According to r²SCAN+rVV10, Hf₃S₅ (space group P1̄, #2) has a density of 7.04 g/cm³, an energy above competing phases of -3 meV/atom, a cohesive energy of 6.23 eV/atom and a states at Fermi level of 0.27 per eV per atom.